First-principles data

Ni2Ir in Cmcm by r2SCAN meta-GGA -> formation energy 0.03 eV/atom
Hf3Zr3FeGa2 in P-62m by r2SCAN meta-GGA -> formation energy -0.35 eV/atom
Au2GeBi in Pmmn by r2SCAN meta-GGA -> formation energy 0.05 eV/atom
Zr2MnPd in P4/mmm by r2SCAN meta-GGA -> formation energy -0.35 eV/atom
Y2NbPt3Ge4 in P-4m2 by r2SCAN meta-GGA -> formation energy -0.85 eV/atom
Ti3Ni7 in C2/m by r2SCAN meta-GGA -> formation energy -0.41 eV/atom
Sc4Ir3Zn in I4/mmm by r2SCAN meta-GGA -> formation energy -0.95 eV/atom
In2SnSb3 in Cc by r2SCAN+rVV10 -> formation energy -0.03 eV/atom
Y2ScRhGa3Ge2 in Amm2 by r2SCAN meta-GGA -> formation energy -0.88 eV/atom
Cs2BaPb4 in Cmcm by r2SCAN meta-GGA -> formation energy -0.46 eV/atom
LiZrCoSn in F-43m by r2SCAN meta-GGA -> formation energy -0.45 eV/atom
Sc3Co2Ag in P4/mmm by r2SCAN meta-GGA -> formation energy -0.32 eV/atom
Np3Te4 in I-43d by r2SCAN+rVV10 -> formation energy -1.35 eV/atom
RbCaCuCl4 in P2_1/m by r2SCAN+rVV10 -> formation energy -2.03 eV/atom
MgZr6Fe2 in Immm by r2SCAN meta-GGA -> formation energy 0.08 eV/atom
AgCuF6 in R-3 by r2SCAN meta-GGA -> formation energy -1.41 eV/atom